First-principles data

1. slab of Pca2_1 Hf0.5Zr0.5O2(111) in contact on both sides with the (111) surface of short-circuited molybdenum electrodes, 6 cation planes thick, ordered alloy, bcc Mo strained to fit the film, abrupt single-domain model, polarization counted from cubic fluorite: TASK on r²SCAN+rVV10 geometries (remark: the same calculation in r2SCAN+rVV10 missed its lab check; the electrode is strained by up to 7.2%; includes any change in the interface's bonding) Φ_n(P away from electrode) − Φ_n(P toward electrode) -0.37 eV
2. tetragonal (P42/nmc) phase of Hf0.5Zr0.5O2 doped with Ca on 3.12% of cation sites, with 1.56% of the O sites vacant for charge compensation, clamped to the polar phase's (111) plane at +1% biaxial strain, in its own lowest orientation, one quasi-random Zr16Hf15CaO63 cell: DFT-r2SCAN (remark: the same calculation in r2SCAN+rVV10 missed its lab check; the tetragonal cell is distorted, and is tetragonal only on average) ⟨ε^S⟩, static relative permittivity 57.6, out-of-plane static permittivity at fixed strain, fourfold axis about 55° from the film normal 41.6, lowest eigenvalue of the clamped static dielectric tensor 20.2, intermediate principal component of the static permittivity tensor (clamped) 51.5, ε_max^S (static, largest principal value) 101.0